Task: estimate the RPBE//rev-vdW-DF2 result for the reaction Ir(EtCp)(chd)* → Ir(EtCp)* + chd* on Ir(111) precovered with 5.6 NH per nm² (1.61 nm² cell, chd: 1,3-cyclohexadiene) (remark: the layer rearranges into a lower form than its reference; the surface itself rearranges; counts from the reactant's rearranged layer; the top may be too high, as its layer is in a higher form than the reactant's; the search may have missed a lower arrangement of the layer; DFT didn't follow the whole path; the reactant is unbound in this method, so this means little).
Answer: activation energy from the adsorbed reactant 2.58 eV